crystal, space group, system, theory, remark, isotropic hyperfine parameter a for ²⁷Al [MHz], ²⁷Al anisotropic hyperfine constant b (A∥ = a + 2b) [MHz]
θ-Al2O3, -, "Hf atom occupying an Al lattice site paired with a Mg atom occupying an Al lattice site, charge +1, spin 1/2, on the Al site with 6 O at a mean 1.93 Å and the Al site with 6 O at a mean 1.93 Å, about C1 symmetry, nucleus: Al with 4 O at 1.73 to 1.83 Å, 1.83 Å from the atom with the most spin", DD-PBE0 on HSE06 geometries, "HSE06, which gave the structure, may spread the hole too far; the isotropic part lacks core polarization", -23.2, 1.41
wurtzite AlN, P63mc, "S atom occupying a N lattice site paired with a Zr atom occupying an Al lattice site, charge 0, spin 1, about C3v symmetry, nucleus: Al with 4 N at 1.89 to 1.92 Å, 4.38 Å from the atom with the most spin", DFT-HSE06, the isotropic part lacks core polarization, -2.61, -0.12